DFT results

formula; space group; system; method; result
V3NiIr2Ga2Al; Amm2; Ir-193 Mossbauer data; DFT-r2SCAN; "quadrupole splitting ΔEQ of Ir -0.32 mm/s; Vzz at the Ir nucleus -1.92 ×10²¹ V/m²; EFG asymmetry (Ir) 0.63"
LiAu3TiTe4; P-43m; Au-197 Mossbauer data; r2SCAN+rVV10; "quadrupole splitting ΔEQ of Au -0.94 mm/s; Vzz at the Au nucleus -8.85 ×10²¹ V/m²; EFG asymmetry (Au) 0.00"
Nb3Rh3Ir2; Pmmm; 193Ir Mössbauer spectrum; DFT-r2SCAN; "quadrupole splitting ΔEQ of Ir -0.55 mm/s; Vzz at the Ir nucleus -3.39 ×10²¹ V/m²; EFG asymmetry (Ir) 0.62"
Rh2AuAl8; C2/m; 197Au Mössbauer spectrum; DFT-r2SCAN; "quadrupole splitting ΔEQ of Au 1.22 mm/s; Vzz at the Au nucleus 11.4 ×10²¹ V/m²; EFG asymmetry (Au) 0.13"
MgAuZn3; P21/m; Au-197 Mossbauer data; DFT-r2SCAN; "quadrupole splitting ΔEQ of Au -1.98 mm/s; Vzz at the Au nucleus -18.5 ×10²¹ V/m²; EFG asymmetry (Au) 0.25"
Zr2NbIr; P4/mmm; Ir-193 Mossbauer data; DFT-r2SCAN; "quadrupole splitting ΔEQ of Ir 4.24 mm/s; Vzz at the Ir nucleus 27.5 ×10²¹ V/m²; EFG asymmetry (Ir) 0.00"
Ca2BiIrO6; R-3; Ir-193 Mossbauer data; DFT-r2SCAN; "quadrupole splitting ΔEQ of Ir -4.72 mm/s; Vzz at the Ir nucleus -30.6 ×10²¹ V/m²; EFG asymmetry (Ir) 0.00"
NdAuAl; Pnma; Au-197 Mossbauer data; DFT-r2SCAN; "quadrupole splitting ΔEQ of Au 0.99 mm/s; Vzz at the Au nucleus 8.13 ×10²¹ V/m²; EFG asymmetry (Au) 0.98"
Mg3AuIn; Pm-3m; Au-197 Mossbauer data; DFT-r2SCAN; "quadrupole splitting ΔEQ of Au -1.84 mm/s; Vzz at the Au nucleus -17.3 ×10²¹ V/m²; EFG asymmetry (Au) 0.00"
AuAsO4; Cc; Au-197 Mossbauer data; r2SCAN+rVV10; "quadrupole splitting ΔEQ of Au 1.61 mm/s; Vzz at the Au nucleus 13.2 ×10²¹ V/m²; EFG asymmetry (Au) 0.99"
ScZrAu2; P4/mmm; Au-197 Mossbauer data; DFT-r2SCAN; "quadrupole splitting ΔEQ of Au -1.00 mm/s; Vzz at the Au nucleus -9.40 ×10²¹ V/m²; EFG asymmetry (Au) 0.00"
Fr2AuO2; I4/mmm; Au-197 Mossbauer data; r2SCAN+rVV10; "quadrupole splitting ΔEQ of Au -6.85 mm/s; Vzz at the Au nucleus -61.9 ×10²¹ V/m²; EFG asymmetry (Au) 0.51"
Rb4IrSbCl12; P4/mmm; Ir-193 Mossbauer data; r2SCAN+rVV10; "quadrupole splitting ΔEQ of Ir -0.97 mm/s; Vzz at the Ir nucleus -6.29 ×10²¹ V/m²; EFG asymmetry (Ir) 0.00"
YIrAs; I41md; Ir-193 Mossbauer data; DFT-r2SCAN; "quadrupole splitting ΔEQ of Ir 4.92 mm/s; Vzz at the Ir nucleus 30.1 ×10²¹ V/m²; EFG asymmetry (Ir) 0.60"
Zr4AuZnC2; P-6m2; Au-197 Mossbauer data; DFT-r2SCAN; "quadrupole splitting ΔEQ of Au -2.61 mm/s; Vzz at the Au nucleus -24.6 ×10²¹ V/m²; EFG asymmetry (Au) 0.00"
Sc3Mg3IrGe2; P-62m; Ir-193 Mossbauer data; DFT-r2SCAN; "quadrupole splitting ΔEQ of Ir 2.20 mm/s; Vzz at the Ir nucleus 14.3 ×10²¹ V/m²; EFG asymmetry (Ir) 0.00"
AuIn; Cmcm; Au-197 Mossbauer data; DFT-r2SCAN; "quadrupole splitting ΔEQ of Au 1.56 mm/s; Vzz at the Au nucleus 14.7 ×10²¹ V/m²; EFG asymmetry (Au) 0.04"
Ca2Ni3IrGe4; P-4m2; Ir-193 Mossbauer data; DFT-r2SCAN; "quadrupole splitting ΔEQ of Ir -0.09 mm/s; Vzz at the Ir nucleus -0.58 ×10²¹ V/m²; EFG asymmetry (Ir) 0.00"
Cu2AgAu2; P4/mbm; Au-197 Mossbauer data; DFT-r2SCAN; "quadrupole splitting ΔEQ of Au 1.68 mm/s; Vzz at the Au nucleus 13.8 ×10²¹ V/m²; EFG asymmetry (Au) 0.99"
BaIr4Ge6; I-42m; Ir-193 Mossbauer data; DFT-r2SCAN; "quadrupole splitting ΔEQ of Ir 2.02 mm/s; Vzz at the Ir nucleus 12.9 ×10²¹ V/m²; EFG asymmetry (Ir) 0.29"
Fe2IrZn; P4/mmm; 193Ir Mössbauer spectrum; DFT-r2SCAN; "quadrupole splitting ΔEQ of Ir -2.73 mm/s; Vzz at the Ir nucleus -17.7 ×10²¹ V/m²; EFG asymmetry (Ir) 0.00"
CaIr6Ga12; R-3m; 193Ir Mössbauer spectrum; DFT-r2SCAN; "quadrupole splitting ΔEQ of Ir 1.76 mm/s; Vzz at the Ir nucleus 10.0 ×10²¹ V/m²; EFG asymmetry (Ir) 0.95"
AgIrS2; P2/c; 193Ir Mössbauer spectrum; DFT-r2SCAN; "quadrupole splitting ΔEQ of Ir 2.07 mm/s; Vzz at the Ir nucleus 13.4 ×10²¹ V/m²; EFG asymmetry (Ir) 0.16"
AuScSnTe3; P21/m; Au-197 Mossbauer data; r2SCAN+rVV10; "quadrupole splitting ΔEQ of Au 1.90 mm/s; Vzz at the Au nucleus 16.7 ×10²¹ V/m²; EFG asymmetry (Au) 0.66"